Computed values

formula, space group, functional, bulk modulus [GPa]
YFeC, P42/mmc, r2SCAN, 118
TiV₂O₄, "P3̄m1, trigonal", r2SCAN+U, 119
ScSiO₂N, "Pna2₁, orthorhombic", r2SCAN, 170
V3Ni2Si, Fd-3m, r2SCAN, 199